Computed values

Tantalum replacing indium in CsCl-type InPd (1 of 16 replaced) was studied in PBEsol+DMFT, where its largest local d moment surviving at long times in the paramagnet equals 0.014 μ_B and its largest equal-time local magnetic moment of any d shell equals 0.697 μ_B.

Sn2Ir in Fm-3m was studied in r2SCAN meta-GGA, where its DOS within ~0.2 eV of E_F equals 0.402 states/eV per atom and its average v_F equals 8.115 10⁵ m/s.

Within PET-OMat-S (machine-learned potential), BiIrP in P21/c is found to have a B_0 of 128 GPa.

Within r2SCAN meta-GGA, the (010) facet of MnP-type tungsten phosphide in Pnma (d_slab = 6.5 Å) is found to have an E_surf of 2.14 J/m².

The (10-10) facet of SnPtLu in P-62m (d_slab = 12.8 Å) was studied in r²SCAN+SOC, where its DOS within ~0.2 eV of E_F equals 0.464 states/eV per atom.

Within r²SCAN+D3(BJ), a nanosheet of Ga2TeS in P63mc (number of layers: 1) (remark: doubtful) is found to have a valence band maximum below the vacuum level of 5.02 eV.

The (101) surface of YMn2Ga4 in I4/mmm (12.1 Å film) was studied in r2SCAN meta-GGA, where its E_surf equals 0.96 J/m².

A neutral Sb vacancy (next to 4 Al) in In3Al3As4Sb2 in Cm (36-atom cell, from the pure elements) was studied in DFT (PBEsol) (remark: doubtful), where its formation enthalpy equals 2.88 eV.

Within r2SCAN meta-GGA, a neutral vacancy on the silicon sublattice in V3SiC in Pnma (40-atom supercell) is found to have a DOS within ~0.4 eV of E_F of 0.628 states/eV per atom.

Within r²SCAN+SOC, a neutral vacancy on the titanium sublattice in Cu4AgTi in F-43m (24-atom cell, μ_i = μ_i(pure element)) is found to have a formation enthalpy of 2.01 eV.

Within r²SCAN+D3(BJ), GaAl2PAs2 in Immm is found to have a calculated energy gap of 0.00 eV.

Within r2SCAN meta-GGA, a sheet of NbSn2S4Se2 in C2/m (3 layers) is found to have a WF of 5.66 eV.